Calculated properties

## Na3Tl2Br5 in C2/m
DFT-r2SCAN results
calculated width of the largest electronic gap close to EF: 3.842 eV
calculated energy of the lowest unoccupied state relative to the highest occupied state: 3.842 eV

## Ge₄₇Se in C2
DFT-HSE06 results
calculated width of the largest electronic gap close to EF: 0.625 eV
calculated energy of the lowest unoccupied state relative to the highest occupied state: 0.000 eV

## ordered Cd₀.₈₇₅Zn₀.₁₂₅S₀.₂₅Se₀.₇₅ in Pm
DFT-HSE06 results
calculated width of the largest electronic gap close to EF: 1.617 eV
calculated energy of the lowest unoccupied state relative to the highest occupied state: 1.617 eV

## HfGe₃O₈ in C2/m, neutral O vacancy (site 3 of 3), cell size N_atoms = 36
DFT-HSE06 results
calculated width of the largest electronic gap close to EF: 2.997 eV
calculated energy of the lowest unoccupied state relative to the highest occupied state: 2.997 eV